gaseous RhF4, name: rhodium tetrafluoride / G0W0@ωB97X-D3(BJ)//ωB97X-D3(BJ) (remark: not checked against measurements) / electron binding energy of occupied level 7, numbered downward from the highest with degenerate levels taken together: 15.7 eV / electron binding energy of occupied level 8, numbered downward from the highest with degenerate levels taken together: 16.1 eV / electron binding energy of occupied level 9, numbered downward from the highest with degenerate levels taken together: 16.2 eV / electron binding energy of occupied level 10, numbered downward from the highest with degenerate levels taken together: 16.5 eV / electron binding energy of occupied level 11, numbered downward from the highest with degenerate levels taken together: 17.7 eV / electron binding energy of occupied level 12, numbered downward from the highest with degenerate levels taken together: 18.1 eV
gas-phase protolysis Ti(CH3)2Cp2 + N2H4 → Ti(NH2NH)(CH3)Cp2 + CH4 / transition-state theory with Eckart tunneling on r2SCAN-D4//ωB97X-D3(BJ) (remark: the same calculation in ωB97M-V missed its lab check on rates) / log10 of the bimolecular rate constant in cm³/(molecule·s) at 100 °C (high-pressure limit): -26.4 / log10 of the bimolecular rate constant in cm³/(molecule·s) at 200 °C (high-pressure limit): -24.1 / log10 of the bimolecular rate constant in cm³/(molecule·s) at 300 °C (high-pressure limit): -22.5 / log10 of the bimolecular rate constant in cm³/(molecule·s) at 400 °C (high-pressure limit): -21.4
(110) surface of tungsten with a 2×1 superstructure of oxygen in threefold hollows at half-monolayer coverage, surface W atom (bonded to 2 O and 10 W, and to N of the adsorbate; 1.1 Å below the adsorbate-free surface's top heavy atom) beside the adsorbed product of the step SiMe3(NMe2) → SiMe3* + NMe2*, coverage 0.88 per nm² / r2SCAN ΔSCF on r2SCAN+rVV10 geometries (remark: its lab check passed, but had no case like this; the product may have lower forms) / binding energy of the W 4f7/2 photoemission line (zero at the Fermi level, calibrated using one measured line): 31.80 eV / XPS chemical shift of W 4f7/2 from the substrate component: 0.41 eV / W 4f7/2 CLS in the initial-state approximation, relative to the substrate peak: 0.48 eV / core-hole screening contribution to the W 4f7/2 BE shift relative to the substrate signal: -0.07 eV
amorphous In-Zn oxide (In:Zn = 5:1), In atom (bonded to 5 O; 3.69 Å from the defect) at an O vacancy holding two H (charge 0; as two H on metals; the missing O was bonded to 3 In; nearest metals In at 2.0 Å, In at 2.3 Å, In at 2.5 Å, Zn at 2.9 Å and In at 3.4 Å) / LAK on r2SCAN geometries (remark: such values missed their lab check, which had only other elements; a learned potential made the glass) / nuclear quadrupole interaction constant C_Q(¹¹⁵In): 118 MHz
interstitial O near the a-HfO2/a-InGaZnO4 interface, 0.7 Å into the amorphous InGaZnO4 from interface 1, bonded to 1 In + 1 O at charge +1, bonded to 1 Ga + 1 In + 1 Zn at charge -2 / HSE06 (remark: one site in one model; this method missed its lab check) / (+1/0) charge transition level above the a-InGaZnO4 VBM: 1.45 eV / CTL (+1/0) depth below the a-InGaZnO4 CBM: 1.17 eV / (+1/0) charge transition level above the a-HfO2 VBM: 1.19 eV / CTL (+1/0) depth below the a-HfO2 CBM: 4.36 eV
zinc-blende GaAs (F-43m), Be on Ga's site next to a vacancy of As, charge 0, Cs symmetry, local vibrational mode: the highest of 3 / HSE06 at r2SCAN's lattice / harmonic wavenumber for a supercell of 64 lattice sites with single-k-point sampling: 575 1/cm
aqueous oxidation of the Si-H bond of Si(SiH3)(OH)2-H (a cluster model of silicon) by H2O2 with HCl, 3 further explicit waters, etchant at 1 mol/L, its parts already together, an alternative to the lowest path found, one-step oxidation / PBE0-D3(BJ)/SMD//B3LYP-D4 (remark: this method missed its lab check) / Gibbs free energy barrier at 25 °C (largest rise from the reactants or any preceding minimum): 95.2 kJ mol⁻¹
amorphous In-Ga-Zn oxide (In:Ga:Zn = 1:1:2), O atom (neighbours Zn at 1.89 Å (which has 4 O), Zn at 1.91 Å (4 O), In at 2.13 Å (6 O)), defect-free, quenched sample 8, 1 eV broadening, energy scale calibrated to ZnO's measured peak / r2SCAN with half a core hole (remark: such values missed their lab check; a learned potential made the glass) / photon energy at which the O K-edge absorption cross section first reaches 0.25 Mb: 531.77 eV / center of gravity of the O K-edge absorption from 528 to 548 eV: 538.44 eV / O K-edge NEXAFS peak position (1st of 2): 533.7 eV / photon energy of O K-edge absorption peak 2 of 2: 537.4 eV
alpha-cristobalite SiO2 (101) surface carrying 4.9 × 10¹⁴ single silanols/cm², band of the scissor of NH2 bonded to Hf (one mode per cell) at the reacting site after the step O-HfBr3* + NH3 → O-HfBr2(NH2)* + HBr (earlier: HfBr4 binds at O-H and loses Br as HBr), 1.6 nm² cell / HSE06-D3(BJ) (remark: such values missed their lab check in r2SCAN+rVV10; the product may have lower forms) / harmonic frequency: 1539 1/cm
C-type yttrium oxide, Al_{Y}-Al_{Y} associate, charge +1, spin 1/2, on the Y site with 6 O at a mean 2.28 Å and the Y site with 6 O at a mean 2.28 Å, about C1 symmetry, nucleus: Al with 5 O at 1.85 to 1.97 Å, part of the defect, 1.97 Å from the atom with the most spin / r2SCAN on HSE06 geometries (remark: a lower, rearranged state exists) / ²⁷Al C_Q: 2.90 MHz / atomic spin population (Voronoi partitioning): -0.010 electrons
wurtzite gallium nitride (P6_3mc), Al_{Ga}-Vac_{Ga} associate, net spin 1 μB at charge -2 and 0 μB at charge -3 / r2SCAN (remark: such energies were too low in their lab check) / vertical emission energy for radiative electron capture at charge state -2: 0.13 eV / vertical excitation energy from the defect level to the CBM, initial charge state -3: 0.96 eV / vertical emission energy for radiative capture of a hole by the defect in charge state -3: 1.40 eV / optical ionization energy (vertical) for hole detrapping from charge -2: 2.23 eV
amorphous In-Ga-O with In:Ga = 2:1, O atom (bonded to 1 In and 2 Ga; 2.72 Å from the defect) at interstitial H (charge -1; as H on metal; nearest metals Ga at 1.5 Å, In at 2.5 Å, Ga at 2.6 Å, Ga at 3.1 Å and In at 3.4 Å) / HSE06 on r2SCAN geometries (remark: such values missed their lab check; a learned potential made the glass; usually not the lowest form at this charge; includes a lasting rearrangement of the glass; the sign means little, as η is near 1) / NQCC C_Q for ¹⁷O: -4.35 MHz